Simulation summary

Formula; Space group; Case; Theory; Remark; Result; experimental value
NbWS2Se2; P-6m2; neutral tungsten vacancy, 24 atoms per supercell; GFN1-xTB (tight binding); -; DOS near EF (about ±0.4 eV) 0.837 states/eV per atom; -
C14 ScOs2; -; -; PET-OMat-S (machine-learned potential); -; mean atomic volume 16.8 Å³/atom; -
InPS4; I-4; phosphorus-site germanium, 1/5 substitution; PBEsol; doubtful: it includes the strain energy of another functional's geometry; substitution energy 1.20 eV; -
SnSi2CGe2; P3m1; (11-20) surface, 3.8 Å film; HSEsol; -; calculated smallest valence-to-conduction band gap at the same k-point 1.371 eV; -
hexagonal-diamond Ge; P63/mmc; (0001) surface, 16.8 Å film, hydrogen-capped; HSE06; -; calculated smallest valence-to-conduction band gap at the same k-point 0.530 eV; -
La2GeBr2; R-3m; -; rev-vdW-DF2; -; mean atomic volume 33.2 Å³/atom; -
magnesium oxide (MgO); -; oxygen-site fluorine, 1/16 substitution; PBEsol; -; substitution energy 2.81 eV; -
ordered Si0.5Ge0.5O2; P63mc; -; SevenNet-0 (machine-learned potential); -; mean atomic volume 19.1 Å³/atom; -
Mg3Zn2HgO6; C2; -; PBE0+D4; -; calculated smallest valence-to-conduction band gap at the same k-point 3.183 eV; -
covellite copper monosulfide; -; -; PBEsol; -; ΔHf -0.24 eV atom⁻¹; formation enthalpy = -0.275 eV/atom (hexagonal)
diplatinum silicide (Pt2Si); I4/mmm; (100) slab, 7.9-Å-thick slab; PBEsol; -; DOS near EF (about ±0.2 eV) 0.563 states/eV per atom; -
Sc5AlN6; C2/m; (100) surface, 20.1 Å film; PBE; -; surface energy γ 1.06 J m-2; -
cobalt (Co); -; slab cut parallel to the (001) plane, t ≈ 12 Å, outermost Co atoms replaced with Ni; PW91; -; vacuum work function 4.81 eV; -
ditungsten carbide (W2C); P-31m; carbon-site phosphorus (site 2 of 2), 1/9 substitution; LDA; doubtful: it includes the strain energy of another functional's geometry; substitution energy 2.31 eV; -
InGa2AlSb3As; Cm; -; PBE; -; "average bond length from Sb to its 4 closest atoms 2.723 Å; average bond length from As to its 4 closest atoms 2.607 Å"; -
magnesium iodide (MgI2); -; ultrathin sheet; PBE; -; VBM depth below vacuum 6.47 eV; -
ZrTiSi2; Pmn21; (100) surface, 7.5 Å film; PBEsol; -; DOS near EF (about ±0.2 eV) 0.599 states/eV per atom; -
MgCd2ZnTe4; I-4; -; PBE+D3(BJ); -; "G_Hill 11.57 GPa; aggregate Young's modulus Y (VRH) 31.59 GPa; C11 49.63 GPa; C12 37.13 GPa; C13 33.17 GPa; C33 45.98 GPa"; -
Al12P9Sb2As; Cm; neutral phosphorus-on-aluminum antisite (site 8 of 8), 24-atom simulation cell, with respect to the elemental phases; WC; doubtful: it includes the strain energy of another functional's geometry; formation energy E_f 2.86 eV; -
delafossite copper indium oxide(11-20) slab; -; 8.4-Å-thick slab; PBE; -; VBM depth below vacuum 4.61 eV; -
BaZrTe6; Amm2; neutral zirconium interstitial, 32 atoms per supercell; LDA; -; DOS near EF (about ±0.4 eV) 0.383 states/eV per atom; -
Sc6In2CN; Fm-3m; indium-site gallium, 1/8 substitution; PBE; -; "lattice parameter a 9.001 Å; average nearest-neighbor distance at the 12-coordinate dopant site 3.152 Å; volumetric strain based on volume per atom -0.663 %"; -
Ba7Ga4As9; Pmmn; arsenic-site silicon (site 5 of 5), 1/18 substitution; r²SCAN; doubtful: it includes the strain energy of another functional's geometry; substitution energy 2.25 eV; -
chalcopyrite BeGeP2; -; -; LDA; -; "calculated width of the largest electronic gap close to EF 0.810 eV; calculated energy separation between the highest filled and lowest empty states 0.810 eV"; -
aluminum nitride (AlN); -; slab cut parallel to the (0001) plane, t ≈ 15 Å, outermost Al atoms replaced with Ga; PBEsol; -; calculated VBM–CBM gap 2.20 eV; -
ordered W0.75Mo0.25S2; P-6m2; neutral tungsten vacancy (site 2 of 2), 36-atom simulation cell, with respect to the elemental phases; TPSS; doubtful: it includes the strain energy of another functional's geometry; formation energy E_f 5.76 eV; -
RuPt(11-20) slab; P-6m2; 6.8-Å-thick slab; LDA; -; DOS near EF (about ±0.2 eV) 1.531 states/eV per atom; -
Mg3Sn; -; slab cut parallel to the (0001) plane, approximately 10 Å thick; PBEsol; -; DOS near EF (about ±0.2 eV) 0.361 states/eV per atom; -
ZrAl3-type Pd3Tl; I4/mmm; -; r2SCAN+D3(BJ)-ATM; doubtful; DOS near EF (about ±0.4 eV) 0.377 states/eV per atom; -
YInZn2Si2N6; P1; -; r²SCAN; -; average bond length from In to its 5 closest atoms 2.331 Å; -
In3PAsSb(100) slab; Imm2; 10.9-Å-thick slab; r²SCAN; -; electron affinity 4.03 eV; -
ZrTiS6; Pm; -; LDA; doubtful: it includes the strain energy of another functional's geometry; ΔHf -1.29 eV atom⁻¹; -